r2SCAN on r2SCAN+rVV10 geometries run on Ge(100)-p(2×2) (clean, buckled dimers), surface Ge atom (bonded to 3 Ge, and to C of the adsorbate; 0.7 Å below the adsorbate-free surface's top heavy atom) beside reacted W(CO)6 (split into C5O5W (on Ge) and CO (on Ge)), adsorbed at an areal density of 0.78/nm² (remark: other products may be lower) finished: ground-state QTAIM charge of Ge = 0.21 e, Ge Bader charge (core-hole state, incl. hole charge) = 0.10 e